Calculated properties

alpha-cristobalite SiO2 (101) surface carrying 4.9 × 10¹⁴ single silanols/cm², band of the Si-O stretch of OH bonded to Hf and Si (mixed with the torsion of OH bonded to Si; 2 modes per cell) at the reacting site before the step Hf-O-H* + Hf(NMe2)4 → Hf-O-Hf(NMe2)3* + HNMe2 (earlier: HfCl4 binds at O-H and loses Cl as HCl, then H2O replaces the grafted group's Cl with OH, releasing HCl (three times)), 1.6 nm² cell
functional: rev-vdW-DF2
⟨d⟩ of the stretching bonds: 1.682 Å